DFT results

PBEsol ΔSCF on r2SCAN+rVV10 geometries gives a Ta atom (bonded to 5 Cl, and to 2 Mo of the surface) of intact adsorbed TaCl5 on uncovered (110) face of molybdenum (surface coverage 0.89 nm⁻²) (remark: its lab check passed, but had no case like this; its calibration, in a metal, may not carry over; at best metastable, as a reacted form is lower; less sure for a transition metal in a compound) a Ta 4f7/2 BE (vs. E<sub>F</sub>, one-point calibration to experiment) of 23.47 eV.
r2SCAN+rVV10 predicts that wurtzite AlN with La on 4.17% of the cation sites (stress-free, one quasi-random Al46La2N48 cell, uniform polarization reversal through the layered hexagonal structure) (remark: this method missed its lab check; real films switch at far lower fields) has an intrinsic coercive field from the maximum slope of the switching path, forward of 32.7 MV/cm and an intrinsic E<sub>c</sub> from the steepest slope of the path (backward) of 32.7 MV/cm.
PBEsol + a Boltzmann size-effect model gives B19 MoRh (single-crystalline, (111) top surface, in-plane current with I ⟂ [1-10], specularity parameter p = 0 at all surfaces) (remark: not checked against measurements; its bulk resistivity comes from a calculation that missed its lab check; the lattice has imaginary phonons at 295 K in one or more functionals) a 295 K resistivity of a square nanowire, 5 nm × 5 nm cross-section of 24.5 micro-ohm cm, a 295 K resistivity of a square nanowire, 10 nm × 10 nm cross-section of 17.6 micro-ohm cm and a 295 K resistivity of a square nanowire, 20 nm × 20 nm cross-section of 14.1 micro-ohm cm.
r2SCAN-D4/SMD//B3LYP-D4 with 12 explicit outer waters predicts that the complexation equilibrium [Y(HO<sub>2</sub>)<sub>2</sub>(H<sub>2</sub>O)<sub>5</sub>]⁺ + HO<sub>2</sub>⁻ ⇄ [Y(HO<sub>2</sub>)<sub>3</sub>(H<sub>2</sub>O)<sub>3</sub>] + 2 H<sub>2</sub>O in water (ligand, in any protonation state: peroxide) (remark: the same calculation in ωB97M-V/SMD missed its lab check; the method's mean absolute error on like measurements is 1.9 log units) has a decadic logarithm of the complexation constant at 25 °C of 5.3.